{"compound": "MgGa2", "space_group": "Imma, #74", "method": "PBEsol", "bulk resistivity at room temperature [uOhm cm]": 18.2}
{"compound": "Rb2NaSbF6", "space_group": "Fm-3m, #225", "method": "r2SCAN, under hydrostatic pressure", "bulk modulus under hydrostatic pressure [GPa]": 40}
{"compound": "potassium tetratitanate", "space_group": "C2/m, #12", "method": "r2SCAN+rVV10", "magnetic moment per atom [μB/atom]": 0.00}
{"compound": "Li2BaBi2", "space_group": "I4/mmm, #139", "system": "wavelength: 633, thickness: 10", "method": "PBE, for the best-conducting or the mean polarisation", "lowest plasmon energy for the most conductive or the average polarisation [eV]": 1.76}
{"compound": "sodium tantalate", "space_group": "R3c, #161", "method": "r2SCAN", "largest squared coupling factor of the longitudinal thickness mode [%]": 10.7, "highest longitudinal piezoelectric charge constant [pC/N]": 25.0, "maximum longitudinal piezoelectric stress coefficient [C m⁻²]": 5.01, "maximum e31,f [C m⁻²]": 3.52, "largest g33 over all crystal orientations [mV m/N]": 26.7, "maximum piezoelectric energy-harvesting FOM (e31,f)²/(ε_0ε_r) [GPa]": 14.6}
{"compound": "RhPdSi", "space_group": "F-43m", "method": "PBEsol", "crystallographic density Dx [g/cm³]": 9.03, "DOS(EF) [per eV per atom]": 0.39}
{"compound": "TiVC2", "space_group": "R-3m, #166", "method": "r2SCAN", "theoretical energy band gap [eV]": 0.00}
{"compound": "Zr2GeO6", "space_group": "C2", "method": "r2SCAN", "crystallographic density Dx [g/cm³]": 5.90, "atomisation energy per atom [eV/atom]": 6.61}
{"compound": "MgPdSn", "space_group": "P-62m, #189", "method": "r2SCAN, from the optical spectrum", "intraband plasma frequency [eV]": 5.06}
{"compound": "RaPbSn", "space_group": "P-3m1", "method": "r2SCAN+rVV10", "ΔHf [eV/atom]": -0.59}
{"compound": "LiBeSb", "space_group": "F-43m", "system": "temperature: 300, grain: 50", "method": "Boltzmann equation in r2SCAN", "average lattice thermal conductivity at 300 K from the Boltzmann transport equation with r2SCAN [W/m-K]": 44.07, "lattice thermal conductivity κL at 300 K with 50 nm grains (r2SCAN) [W/m-K]": 10.0}
{"compound": "Tl5Se2I", "space_group": "I4/mcm, #140", "experimental value": "formation enthalpy -345.3 kJ/mol (298 K, EMF)", "method": "PBE", "ΔHf [eV/atom]": -0.45}
{"compound": "CuBe2BS4", "space_group": "Pc, #7", "system": "temperature: 300, bands: hse06, carriers: holes, doping: 19", "method": "r2SCAN's bands fitted to HSE06's (with spin-orbit coupling)", "HSE06+SOC band gap of the bands used [eV]": 3.37}
{"compound": "CsBa2GeS4Cl", "space_group": "P2_1/c, #14", "method": "r2SCAN+rVV10", "ΔHf [eV/atom]": -1.89}
{"compound": "CaSnN2", "space_group": "P6_3/mmc, #194", "method": "r2SCAN", "magnetic moment per atom [μB/atom]": 0.00}
{"compound": "cadmium orthosilicate", "space_group": "Fddd, #70", "method": "r2SCAN", "m*_DOS,e [m_e]": 0.32, "effective electron mass mn* in the direction of lowest mass [m_e]": 0.29, "heaviest principal electron mass [m_e]": 0.35, "vertical energy gap from the conduction band edge to the next band up [eV]": 3.69, "hole DOS mass [m_e]": 4.68, "hole effective mass in the lightest direction [m_e]": 2.86}
{"compound": "manganese(II) bromide", "space_group": "P-3m1, #164", "method": "r2SCAN+U", "hole effective mass in the lightest direction [m_e]": 1.63, "energy separation between the highest and second-highest valence bands at the VBM k-point [eV]": 0.00}
{"compound": "AgHgGaSe3", "space_group": "C222_1, #20", "method": "HSE06", "theoretical Eg (direct) [eV]": 1.58}
{"compound": "rock-salt ScS", "space_group": "Fm-3m", "method": "a calculation of the electrons' pair interaction (RPA screening on LDA's bands)", "electron-electron repulsion parameter μ": 0.27}
{"compound": "Li2HfH4", "space_group": "R-3m", "method": "r2SCAN, from the Fermi surface", "mean plasma energy ħω_p [eV]": 3.76}
{"compound": "Ge2Te3I4", "space_group": "P-3m1", "method": "HSE06", "theoretical Eg (direct) [eV]": 1.30}
{"compound": "AcHO", "space_group": "Pnma, #62", "method": "r2SCAN", "ΔHf [eV/atom]": -2.36}
{"compound": "NaNdO2", "space_group": "I41/amd", "method": "r2SCAN", "crystallographic density Dx [g/cm³]": 5.37, "E_compound − E_competing phases [meV per atom]": -97}
{"compound": "ThSn", "space_group": "Fm-3m", "method": "r2SCAN", "ΔHf [eV/atom]": -0.63}